Crystal, Space group, System, Theory, Result, observed
hexagonal Cs2Zn3N2O, P6/mmm, -, MACE-MPA-0+D3(BJ) (machine-learned potential), volume per atom 28.4 Å³ per atom, -
tetragonal KCuNbN2, P-4m2, -, DFT (r2SCAN), computed Eg 0.00 eV, -
orthorhombic CoFe, Imma, -, r²SCAN+rVV10, DOS within ~0.4 eV of EF 0.795 states/eV per atom; spin polarization near the Fermi level -67.95 %; maximum site-projected spin moment 2.927 μB, "Fe0.5Co0.5 (B2, Pm-3m): ordered moment = 3 μB (for Fe, ordered alloy, approximate value, polarised neutron diffraction)"
NbW2S6, -, "sheet, -2% biaxial strain in its plane", DFT-PBE, DOS within ~0.2 eV of EF 0.453 states/eV per atom, -